the gas-phase reaction SiF3(dmp) → SiF3 + dmp, dmp: 3-dimethylaminopropyl; CCSD(T)//PBE0-D3(BJ) (remark: not checked against measurements); bond dissociation enthalpy at 298 K 432.1 kJ/mol
SiO2/PdSi(010) interface with a thin melt-quenched SiO2 layer on MnP-type PdSi, layer of 39 atoms per nm², mean of 2 samples, 137 Å² surface cell; LAK + Boltzmann transport (remark: the same calculation in r2SCAN missed its lab check on pure metals; a learned potential made the layer); diffuseness 1 - p of electron scattering (share of drift momentum lost, 0 if specular) 0.921; added resistivity times thickness per surface of a thick film (averaged over current directions) 20.85 μΩ cm nm; added resistivity times thickness per surface of a thick film (current along [100]) 16.12 μΩ cm nm; added resistivity times thickness per surface of a thick film (current along [001]) 25.59 μΩ cm nm
the gas-phase reaction Rh(Me-amd)(CO)2 + NH3 → Rh(NH2)(CO)2 + HMe-amd, Me-amd: N,N'-dimethylacetamidinato; PBE0-D3(BJ) (remark: not checked against measurements); reaction enthalpy at 298 K 127.1 kJ/mol; reaction entropy at 298 K and 1 bar 33 J/(mol K)
amorphous In-Ga-Zn oxide (In:Ga:Zn = 4:2:3), O atom (bonded to 1 In, 1 Ga and 2 Zn; 2.98 Å from the defect) at interstitial H (charge -1; as H on metal; nearest metals In at 1.7 Å, In at 2.1 Å, Zn at 2.9 Å, Ga at 3.0 Å and In at 3.1 Å); LAK on r2SCAN geometries (remark: such values missed their lab check; a learned potential made the glass; usually not the lowest form at this charge); quadrupole coupling C_Q of ¹⁷O -2.63 MHz
Ruddlesden-Popper phase Ba2SnO4, stress-free, space group I4/mmm, the ideal Ruddlesden-Popper cell's axes a ≤ b, single domain at 0 K and fixed strain; r2SCAN+rVV10 with PBEsol's Born charges and ε∞ (remark: not checked against measurements); permittivity between fields of ±1 MV/cm (along b) 19.2; polarization induced by 1 MV/cm (along b) 1.61 μC/cm²; energy density stored at 1 MV/cm (along b) 0.80 J/cm³
β-Si3N4(0001) with 6.0 NH2 and 6.0 NH per nm², band of the antisymmetric Si-N stretch of NH bonded to two Si (one mode per cell) at the reacting site after the step N-H* + SiMe3Cl → N-SiMe2Cl* + CH4, 1.5 nm² cell; r2SCAN+rVV10 (remark: not checked against measurements; the product may have lower forms); infrared intensity (per cell, field normal to the surface) 120 km/mol
CH4 adsorbed on W(110), with half a layer of O in threefold hollows (2×1), coverage 0.88 per nm², intact; r2SCAN+rVV10; deformation energy of the surface 0.00 eV; deformation energy of the adsorbate 0.00 eV; interaction energy of the deformed adsorbate and surface -0.20 eV; nonlocal dispersion term of the adsorption energy -0.13 eV; zero-point energy change on adsorption 0.02 eV; highest harmonic wavenumber of the adsorbate 3135 cm-1
aqueous [FeCl3(H2O)3], distorted octahedral, sextet; B3LYP-D4/C-PCM with no outer waters; shortest bond length from Fe to Cl 2.292 Å; longest bond length from Fe to Cl 2.299 Å; shortest bond length from Fe to water 2.194 Å; longest bond length from Fe to water 2.217 Å
non-crystalline Al2O3 with 7.2 F atoms per square nanometre, ligand transfer F* + SiHCl(CH3)2 → H* + SiFCl(CH3)2, which hands H to a top Al atom (originally bonded to 2 O and 2 F), 1.11 nm² cell; r2SCAN+rVV10 (remark: one patch of a glass that a learned potential made; the surface is metastable, as it has a lower form); zero-point correction to the activation barrier (from the adsorbed state) -0.02 eV; zero-point correction to the transition-state energy (relative to the separated reactants) 0.04 eV; zero-point correction to the adsorption energy before reaction 0.06 eV; zero-point correction to the reaction energy (from the separated reactants to the separated products) -0.02 eV
F-Si(111) surface with each top Si atom singly terminated, etch step (*Si)3SiF + NH3(g) → (*Si)3Si(NH2) + HF(g) (NH3 replacing F), 1.15 nm² cell; HSE06-D3(BJ)//r2SCAN+rVV10 (remark: not checked against measurements); adsorption energy before reaction (negative if bound) -0.33 eV; reaction energy (from the separated reactants to the separated products) 0.42 eV; reaction energy (from the separated reactants to the adsorbed products, before desorption) 0.16 eV; desorption energy of the gaseous product 0.26 eV
aqueous cleavage of the Si-Si bond of SiH2-SiH2 in the ring SiH2(SiH2)3 (a cluster model of amorphous silicon) by F⁻, 3 further explicit waters, etchant at 1 mol/L, associative path; LC-ωPBE-D3(BJ)/SMD//B3LYP-D4 (remark: this method missed its lab check); Gibbs energy of the fourth transition state relative to the separated reactants (H transfer, 25 °C) 62.7 kJ/mol; Gibbs energy of the product complex relative to the separated reactants (25 °C) -66.7 kJ/mol
Ru(0001) surface with a full monolayer of hydrogen adsorbed at fcc sites, reaction MoO2Cl2 → MoO2Cl* + Cl*, 1.01 nm² cell; r2SCAN+rVV10 (remark: not checked against measurements); reaction energy (from the separated reactants to the adsorbed products, with the surface annealed) -0.41 eV
the reaction C2H6* → 2 CH3* on Si-terminated C54-TiSi2(111); harmonic transition-state theory on rev-vdW-DF2 (remark: this method missed its lab check on barriers); log10 of the forward rate constant in s⁻¹ (200 °C) -13.6; log10 of the forward rate constant in s⁻¹ (300 °C) -9.1; log10 of the forward rate constant in s⁻¹ (400 °C) -5.9; log10 of the backward rate constant in s⁻¹ (300 °C, per site at unit coverages) -7.4; log10 of the reaction probability per collision from the gas (300 °C) -21.2
gaseous Nb(NH2)3⁺, doublet, cation of: triamidoniobium; ωB97X-D3(BJ); Hirshfeld charge on the Nb atom 0.97 e; Hirshfeld charge on each amido ligand 0.01 e; Hirshfeld spin population on the Nb atom 0.99; Hirshfeld spin population on each amido ligand 0.00
the transition state of the gas-phase protolysis SiF4 + HCOOH → SiF3OCHO + HF, singlet path; ωB97X-D3(BJ); H-F distance (forming bond) 1.07 Å; H-F Mayer bond order (forming bond) 0.61
amorphous HfO2 surface with an OH density of 6.7 nm⁻², reaction Hf(NMe2)4 → HfC8H24N4(H)* (in which the surface's O-H bond parts, with what it took from the surface in brackets; Hf(NMe2)4 = tetrakis(dimethylamido)hafnium) at a full inhibitor layer of 1,3-dimethylimidazol-2-ylidene (bound by IMe + H* → C5H9N2*; 0.8 per nm²), 1.19 nm² cell, gas at 10 Pa; transition-state theory on ωB97M-V//r2SCAN+rVV10 (remark: not checked against measurements; crowded by its periodic images; one patch of a glass that a learned potential made; other bonds change too; the product can fall back, so it assumes a further step that takes 1 s; with estimated vibrations); log10 of the net rate per site in s⁻¹, ignoring competing reactions (150 °C) 0.9; log10 of the net rate per site in s⁻¹, ignoring competing reactions (250 °C) 0.6; log10 of the net rate per site in s⁻¹, ignoring competing reactions (350 °C) -2.2